First-principles data

compound; symmetry; case; method; remark; result
Y-Pt-Al compound YPt2Al3; P-3m1, trigonal; neutral N interstitial (N_{i}), 54-site supercell; PBEsol; -; density of states within about 0.4 eV of the Fermi energy 0.355 states/eV per atom
NaLiTeF6; P312, trigonal; -; HSE06; doubtful: it includes the strain energy of another functional's geometry; mixing energy relative to Li2TeF6 and Na2TeF6 in the P312 structure 31.68 meV per atom